Computed values

Q: What does HSE06 on r2SCAN+rVV10 geometries give for an α-In2Se3-type monolayer of Al2SSe2 (S-Al-Se-Al-Se from the bottom) (the polar form is the one with its fourfold metal below, in the reversed form with its fourfold metal above, on the polar form's lattice) (remark: not checked against measurements)?
A: The calculated band gap Eg is 2.58 eV.

Q: What does DD-PBE0 on r2SCAN+rVV10 geometries give for the 16-formula-unit anatase TiO2 cell containing 1 substitutional Zn_Ti and 2 interstitial H_i (energetically preferred among sampled configurations, mechanically free, P1 structure) (remark: not checked against measurements)?
A: The calculated band gap Eg is 3.55 eV.

Q: What does r2SCAN+rVV10 give for a CuInP2S6-type monolayer of AgInP2Se6 (relaxed from a polar start, dipole pointing down) (remark: not checked against measurements; it has no polar well)?
A: The calculated band gap Eg is 1.31 eV.

Task: estimate the LDA result for monolayer HfOBr2 in the NbOI2 structure (initialized with a polar distortion and relaxed) (remark: not checked against measurements; it has no polar well).
Answer: calculated band gap Eg 1.99 eV

Q: What does HSE06 on r2SCAN+rVV10 geometries give for Zn0.67Mg0.33O (wurtzite), Ga content 4.17% of cation sites, compensating cation vacancies 2.08% of cation sites (cell and ions relaxed to zero stress, single Zn29Mg16Ga2O48 SQS cell) (remark: this method missed its lab check)?
A: The calculated band gap Eg (counting any defect levels) is 2.77 eV.

Q: What does LDA give for cation-codoped polar orthorhombic Hf0.5Zr0.5O2 containing Y (3.12% of cation sites) and P (3.12% of cation sites) (cell and ions relaxed to zero stress, single Hf15Zr15YPO64 SQS cell) (remark: not checked against measurements)?
A: The calculated band gap Eg (counting any defect levels) is 3.83 eV.

Q: What does r²SCAN give for beryllium- and zirconium-codoped wurtzite GaN, with 4.17% and 4.17% of cation sites occupied, respectively (cell and ions relaxed to zero stress, single Ga44Be2Zr2N48 SQS cell) (remark: the same calculation in HSE06 missed its lab check)?
A: The calculated band gap Eg (counting any defect levels) is 2.44 eV.

Task: estimate the HSE06 on r2SCAN+rVV10 geometries result for perovskite SrHfO3 with 1 W for Hf and 1 Sr vacancy in 8 formula units (lowest arrangement found, stress-free, space group P1) (remark: not checked against measurements).
Answer: calculated band gap Eg 3.89 eV

Task: estimate the r2SCAN+rVV10 result for tetragonal (P42/nmc) Hf0.5Zr0.5O2 with Ga on 3.12% of the cation sites, Sc on 3.12% of the cation sites and compensating vacancies on 1.56% of the O sites (stress-free, one quasi-random Hf15Zr15GaScO63 cell) (remark: not checked against measurements; the tetragonal cell is distorted, and is tetragonal only on average).
Answer: calculated band gap Eg (counting any defect levels) 4.59 eV

Task: estimate the HSE06 on r2SCAN+rVV10 geometries result for cation-codoped polar orthorhombic Hf0.5Zr0.5O2 containing La (6.25% of cation sites) and Ta (6.25% of cation sites) ((001) thin film, in-plane biaxial strain 0%, one Hf14Zr14La2Ta2O64 quasirandom supercell, homogeneous ferroelectric switching along the polar/spacer layer-exchange path).
Answer: calculated band gap Eg (at the transition state) 5.49 eV

Q: What does GGA-PBEsol give for tetragonal (P42/nmc) Hf0.5Zr0.5O2 with Al on 3.12% of the cation sites, Gd on 3.12% of the cation sites and compensating vacancies on 1.56% of the O sites (stress-free, one quasi-random Hf15Zr15AlGdO63 cell) (remark: not checked against measurements; the tetragonal cell is distorted, and is tetragonal only on average; 4f levels left out)?
A: The calculated band gap Eg (counting any defect levels) is 4.12 eV.

Q: What does r2SCAN+rVV10 give for t-phase Hf0.5Zr0.5O2 (space group P42/nmc) with 6.25 cation% Zn and 6.25 cation% W (cell and ions relaxed to zero stress, single Hf14Zr14Zn2W2O64 SQS cell) (remark: not checked against measurements)?
A: The calculated band gap Eg (counting any defect levels) is 3.21 eV.